Simulation summary

When the reaction N(g) → N(surface) on N-covered CoSi2(111), Si-Co-Si trilayer terminated (3.6 N per nm², starting from the bare surface) (1.10 nm² cell) is calculated with rev-vdW-DF2//r²SCAN+rVV10 (remark: not checked against measurements; a rebuilt layer, which a real surface needn't reach; this coverage is unstable against its neighbours, or a lower structure was missed), the mean energy of reaction for building up this coverage from zero is -5.45 eV.
We ran BEEF-vdW on rescaled rev-vdW-DF2 geometries on a substitutional Pd impurity at a lattice site 2.2 Å beneath the (0001) surface of Ti (remark: the same calculation in rev-vdW-DF2 missed its lab check on pure metals; magnetic, but relaxed without spin) and found that its reaction energy ΔE for host + Pd(s) → Pd-substituted host + Ti(s) is -0.50 eV and its segregation energy ΔE_seg referenced to a like site 4.5 Å beneath the surface (negative values favour this site) is 0.36 eV.